Calculated properties

Within DD-PBE0 on HSE06 geometries, the Sc_Hf-Si_Hf associate in HfO2 (hafnium dioxide) (No. 29) (charge -2, spin 1/2, about C1 symmetry, nucleus: O with 1 Si at 1.68 Å and 2 Hf at 2.17 to 2.22 Å, 1.68 Å from the atom with the most spin) (remark: the electron may be partly the host's own) is found to have an a_iso(¹⁷O) of -68.1 MHz, a uniaxial hyperfine constant b of the oxygen-17 nucleus (A∥ = a + 2b) of -10.8 MHz and a net unpaired spin inside the atomic Voronoi polyhedron of 0.067 electrons.

Y on Hf's site next to interstitial H in HfSiO4 (I41/amd) (charge -1, spin 1/2, about C1 symmetry, nucleus: O with 1 Si at 1.63 Å, 1 Hf at 2.09 Å and 1 Y at 2.41 Å, 1.9 Å from the atom with the most spin) was studied in r2SCAN on HSE06 geometries (remark: this charge is never the stable one; in a test radical the isotropic part was over 25% off the all-electron value), where its a_iso(¹⁷O) equals -65.1 MHz and its uniaxial hyperfine constant b of the oxygen-17 nucleus (A∥ = a + 2b) equals -24.9 MHz.

Within r2SCAN on HSE06 geometries, the C_O-Si_Hf associate in ordered Hf0.5Zr0.5O2 (No. 7) (polar orthorhombic phase, Hf and Zr in alternate (001) planes, charge +1, spin 1/2, on the O site with 2 Hf and 1 Zr at a mean 2.11 Å, about C1 symmetry, nucleus: O with 1 Si at 1.66 Å and 2 Zr at 2.10 to 2.20 Å, 2.76 Å from the atom with the most spin) (remark: in a test radical the isotropic part was over 25% off the all-electron value) is found to have an a_iso(¹⁷O) of -13.4 MHz and a uniaxial hyperfine constant b of the oxygen-17 nucleus (A∥ = a + 2b) of -4.59 MHz.

The As_Ga defect in monoclinic gallia (charge +1, spin 1/2, on the Ga site with 4 O at a mean 1.84 Å, about Cs symmetry, nucleus: O with 1 As at 1.92 Å and 3 Ga at 2.04 to 2.08 Å, 1.92 Å from the atom with the most spin) was studied in PBEsol on HSE06 geometries (remark: this charge is never the stable one), where its a_iso(¹⁷O) equals -143 MHz, its uniaxial hyperfine constant b of the oxygen-17 nucleus (A∥ = a + 2b) equals -34.2 MHz, its ¹⁷O quadrupole coupling constant equals -4.22 MHz and its net unpaired spin inside the atomic Voronoi polyhedron equals 0.211 electrons.

Within DD-PBE0 on HSE06 geometries, the Al_Si-S_O associate in alpha-quartz silicon(IV) oxide (charge +2, spin 1/2, about C1 symmetry, nucleus: O with 2 Si at 1.62 to 1.63 Å, 2.85 Å from the atom with the most spin) is found to have an a_iso(¹⁷O) of -13.5 MHz, a uniaxial hyperfine constant b of the oxygen-17 nucleus (A∥ = a + 2b) of -3.87 MHz, a ¹⁷O quadrupole coupling constant of -5.35 MHz and a net unpaired spin inside the atomic Voronoi polyhedron of 0.026 electrons.

Within DD-PBE0 on HSE06 geometries, the Bi_Si defect in Si2N2O (disilicon dinitride oxide) (No. 36) (charge -2, spin 1/2, about C1 symmetry, nucleus: O with 2 Si at 1.64 Å, 2.82 Å from the atom with the most spin) (remark: this charge is never the stable one) is found to have an a_iso(¹⁷O) of -3.92 MHz, a uniaxial hyperfine constant b of the oxygen-17 nucleus (A∥ = a + 2b) of -1.38 MHz, a ¹⁷O quadrupole coupling constant of -5.71 MHz and a net unpaired spin inside the atomic Voronoi polyhedron of 0.025 electrons.

Within r2SCAN on HSE06 geometries, the Au_i defect in α-aluminium oxide (charge 0, spin 1/2, about C1 symmetry, nucleus: O with 3 Al at 1.82 to 1.99 Å and 1 Au at 2.13 Å, 2.13 Å from the atom with the most spin) (remark: this charge is never the stable one; in a test radical the isotropic part was over 25% off the all-electron value) is found to have an a_iso(¹⁷O) of -110 MHz and a uniaxial hyperfine constant b of the oxygen-17 nucleus (A∥ = a + 2b) of -22.6 MHz.

Within PBEsol on HSE06 geometries, Cu on Zn's site next to Si on Zn's site in wurtzite ZnO (P63mc) (charge +2, spin 1/2, about C1 symmetry, nucleus: O with 1 Si at 1.64 Å and 2 Zn at 2.07 to 2.09 Å, 2.51 Å from the atom with the most spin) is found to have an a_iso(¹⁷O) of 2.99 MHz, a uniaxial hyperfine constant b of the oxygen-17 nucleus (A∥ = a + 2b) of -0.20 MHz, a ¹⁷O quadrupole coupling constant of -2.84 MHz and a net unpaired spin inside the atomic Voronoi polyhedron of -0.001 electrons.

Within HSE06, the Ni_Zr defect in m-zirconium oxide (charge -2, spin 1, about C1 symmetry, nucleus: O with 3 Zr at 2.10 to 2.22 Å and 1 Ni at 2.27 Å, 2.27 Å from the atom with the most spin) is found to have an a_iso(¹⁷O) of -10.7 MHz, a uniaxial hyperfine constant b of the oxygen-17 nucleus (A∥ = a + 2b) of -2.95 MHz, a ¹⁷O quadrupole coupling constant of -0.49 MHz, an electric field gradient asymmetry parameter of 0.79, a net unpaired spin inside the atomic Voronoi polyhedron of 0.026 electrons and a s-projected spin magnetization within the atom's PAW sphere of 0.003 electrons.

The Al_La-Ge_La associate in hexagonal lanthanum(III) oxide (charge 0, spin 1/2, about C1 symmetry, nucleus: O with 5 La at 2.46 to 2.87 Å, 2.96 Å from the atom with the most spin) was studied in HSE06 (remark: this charge is never the stable one), where its a_iso(¹⁷O) equals -18.7 MHz, its uniaxial hyperfine constant b of the oxygen-17 nucleus (A∥ = a + 2b) equals -7.47 MHz, its ¹⁷O quadrupole coupling constant equals 0.89 MHz, its electric field gradient asymmetry parameter equals 0.39, its net unpaired spin inside the atomic Voronoi polyhedron equals 0.053 electrons and its s-projected spin magnetization within the atom's PAW sphere equals 0.003 electrons.

Ni on Ti's site in rutile TiO2 (P42/mnm) (charge +1, spin 1/2, about C1 symmetry, nucleus: O with 3 Ti at 1.89 to 2.05 Å, 2.78 Å from the atom with the most spin, mean of 2 alike) was studied in r2SCAN on HSE06 geometries (remark: this charge is never the stable one; the ground state is unsure; in a test radical the isotropic part was over 25% off the all-electron value), where its a_iso(¹⁷O) equals -5.55 MHz and its uniaxial hyperfine constant b of the oxygen-17 nucleus (A∥ = a + 2b) equals -5.07 MHz.

Within PBEsol on HSE06 geometries, the Al_Ge-Al_Ge associate in argutite (germanium oxide) (charge 0, spin 1, about Cs symmetry, nucleus: O with 1 Al at 1.98 Å and 2 Ge at 1.98 to 2.04 Å, 2.86 Å from the atom with the most spin) (remark: not a gapped ground state in this method) is found to have an a_iso(¹⁷O) of -8.18 MHz, a uniaxial hyperfine constant b of the oxygen-17 nucleus (A∥ = a + 2b) of -29.9 MHz, a ¹⁷O quadrupole coupling constant of -1.82 MHz and a net unpaired spin inside the atomic Voronoi polyhedron of 0.403 electrons.

Within HSE06, Ga on Mg's site next to Sc on Mg's site in MgO (Fm-3m) (charge -1, spin 1/2, about C2v symmetry, nucleus: O with 5 Mg at 2.04 to 2.15 Å and 1 Ga at 2.19 Å, 4.54 Å from the atom with the most spin, mean of 2 alike) is found to have an a_iso(¹⁷O) of 10.9 MHz, a uniaxial hyperfine constant b of the oxygen-17 nucleus (A∥ = a + 2b) of 1.00 MHz, a ¹⁷O quadrupole coupling constant of -0.68 MHz, an electric field gradient asymmetry parameter of 0.06, a net unpaired spin inside the atomic Voronoi polyhedron of -0.007 electrons and a s-projected spin magnetization within the atom's PAW sphere of -0.001 electrons.

The Zn_Y defect in cubic yttrium(III) oxide (No. 206) (charge +1, spin 1, on the Y site with 6 O at a mean 2.28 Å, about C2 symmetry, nucleus: O with 4 Y at 2.24 to 2.38 Å, 2.8 Å from the atom with the most spin, mean of 2 alike) was studied in r2SCAN on HSE06 geometries (remark: a lower, rearranged state exists; in a test radical the isotropic part was over 25% off the all-electron value), where its a_iso(¹⁷O) equals -9.20 MHz and its uniaxial hyperfine constant b of the oxygen-17 nucleus (A∥ = a + 2b) equals -8.27 MHz.

Co on Ti's site in tetragonal SrTiO3 (I4/mcm) (charge 0, spin 1/2, about C1 symmetry, nucleus: O with 1 Co at 1.83 Å, 1 Ti at 2.13 Å and 4 Sr at 2.63 to 2.79 Å, 1.83 Å from the atom with the most spin) was studied in HSE06 (remark: some of the distortion may be the host's own), where its a_iso(¹⁷O) equals -5.97 MHz, its uniaxial hyperfine constant b of the oxygen-17 nucleus (A∥ = a + 2b) equals -14.9 MHz, its ¹⁷O quadrupole coupling constant equals -8.02 MHz, its electric field gradient asymmetry parameter equals 0.30, its net unpaired spin inside the atomic Voronoi polyhedron equals 0.027 electrons and its s-projected spin magnetization within the atom's PAW sphere equals 0.001 electrons.

Within DD-PBE0 on HSE06 geometries, N on O's site in ZrSiO4 (I41/amd) (charge +3, spin 1, about C1 symmetry, nucleus: O with 1 Si at 1.63 Å and 2 Zr at 2.17 to 2.23 Å, 2.95 Å from the atom with the most spin) (remark: this charge is never the stable one; a lower, rearranged state exists) is found to have an a_iso(¹⁷O) of -1.96 MHz, a uniaxial hyperfine constant b of the oxygen-17 nucleus (A∥ = a + 2b) of -1.40 MHz, a ¹⁷O quadrupole coupling constant of -2.49 MHz and a net unpaired spin inside the atomic Voronoi polyhedron of 0.014 electrons.